Simulation summary

Task: estimate the SevenNet-0 (machine-learned potential) result for the Hf-Rh-Pd-Sn compound HfRhPdSn (#216) (constrained to the HfRhNiSn lattice) (remark: without LO-TO splitting).
Answer: top optical phonon 164 cm-1

Q: What does DFT (r2SCAN) give for BiCuSeO (P4/nmm) (remark: without LO-TO splitting)?
A: The top optical phonon is 419 cm-1.

Task: estimate the hybrid DFT (HSE06) result for Ir2LaB2N (#139) (uniaxial strain ε = +0.8% along [001]) (remark: without LO-TO splitting).
Answer: top optical phonon 1071 cm-1

Task: estimate the PET-OMat-S (machine-learned potential) result for Au3Ag (Pmm2) (remark: without LO-TO splitting).
Answer: top optical phonon 145 cm-1

Q: What does PET-MAD-S 1.6 (machine-learned potential) give for Cu4SnBi (F-43m) (remark: without LO-TO splitting)?
A: The top optical phonon is 216 cm-1.

Task: estimate the DFT (PBEsol) result for Pb6S2Se3Te (P2/m) (remark: without LO-TO splitting).
Answer: top optical phonon 205 cm-1

Q: What does DFT (PBEsol) give for the Mg-Nb-Ru-Ni compound MgNbRuNi (#216) (remark: without LO-TO splitting)?
A: The top optical phonon is 327 cm-1.

Q: What does DFT (PBEsol) give for Al4PAs2Sb (#111) (remark: without LO-TO splitting)?
A: The top optical phonon is 388 cm-1.

Q: What does DFT (r2SCAN) give for the Co-Pt-Ni compound CoPt2Ni (#10) (remark: without LO-TO splitting)?
A: The top optical phonon is 251 cm-1.

Task: estimate the DFT (PBEsol) result for CdZnIn4O8 (cadmium zinc indium oxide) (#216) (remark: without LO-TO splitting).
Answer: top optical phonon 612 cm-1

Q: What does PET-OMAD-S (machine-learned potential) give for Co2N (Pnnm) (+2.4% biaxial strain in the (001) plane) (remark: without LO-TO splitting)?
A: The top optical phonon is 606 cm-1.

Task: estimate the DFT (PBEsol) result for Cd5S2Se2Te (#119) (remark: without LO-TO splitting).
Answer: top optical phonon 263 cm-1